Calculated properties

## Pm-3m CoGa(110) on P6_3mc CdSe(11-20)
r2SCAN+rVV10 with HSE06 band edges results
remark: this method failed a lab check: a barrier's change between two metals on one substrate
n-SBH: -0.142 eV
p-SBH: 1.60 eV

## Pnnm CuSe2(010) on Pmc2_1 AlGaN2(100) [wurtzite (11-20)], coincidence cell 2
r2SCAN+rVV10 with HSE06 band edges results
remark: this method failed a lab check: a barrier's change between two metals on one substrate
n-SBH: 2.83 eV
p-SBH: 1.56 eV

## P4/mmm Ba2Nb5O9(001) on F-43m BAs(100)
r2SCAN+rVV10 with HSE06 band edges results
remark: this method failed a lab check: a barrier's change between two metals on one substrate
n-SBH: 1.53 eV
p-SBH: 0.223 eV

## Fm-3m Pt(111) on R-3c LaAlO3(0001)
r2SCAN+rVV10 with HSE06 band edges results
remark: this method failed a lab check: a barrier's change between two metals on one substrate
n-SBH: 2.34 eV
p-SBH: 2.90 eV

## I4/mmm TiAl3(112) on P6_3mc GaN(10-10), coincidence cell 2
r2SCAN+rVV10 with HSE06 band edges results
remark: this method failed a lab check: a barrier's change between two metals on one substrate
n-SBH: 0.878 eV
p-SBH: 2.32 eV

## Fm-3m Pt(100) on 6H SiC(10-10)
r2SCAN+rVV10 with HSE06 band edges results
remark: this method failed a lab check: a barrier's change between two metals on one substrate
n-SBH: 1.88 eV
p-SBH: 1.03 eV

## P-6m2 NbN(10-11) on Fm-3m Li2Te(111)
r2SCAN+rVV10 with HSE06 band edges results
remark: this method failed a lab check: a barrier's change between two metals on one substrate
n-SBH: 0.357 eV
p-SBH: 2.56 eV

## Ir on In2AsP(001)
r2SCAN with HSE06 band edges results
remark: this method failed a lab check: a barrier's change between two contacts on one III–V crystal; this method failed a lab check: a barrier's change between two nitrides or other such compounds on Si or Ge
n-SBH: 0.108 eV
p-SBH: 0.643 eV

## Ag/InGaAs2(001) stack
r2SCAN with HSE06 band edges results
remark: this method failed a lab check: a barrier's change between two contacts on one III–V crystal; this method failed a lab check: a barrier's change between two nitrides or other such compounds on Si or Ge
n-SBH: 0.0582 eV
p-SBH: 0.461 eV

## P-6m2 WC(10-10) on P4_2/mnm GeO2(100)
r2SCAN+rVV10 with HSE06 band edges results
remark: this method failed a lab check: a barrier's change between two metals on one substrate
n-SBH: 1.46 eV
p-SBH: 2.29 eV

## Pm-3m Ti3AlN(110) on R-3 BaSnF6(01-12)
r2SCAN+rVV10 with HSE06 band edges results
remark: this method failed a lab check: a barrier's change between two metals on one substrate
n-SBH: 0.646 eV
p-SBH: 7.10 eV

## Ta(110)–Ta2O5(100) interface
r2SCAN+rVV10 with HSE06 band edges results
n-SBH: 1.09 eV
measured: Ta on Ta2O5: Schottky barrier for electrons 1.5 eV (passive film grown on the metal, in electrolyte, internal photoemission)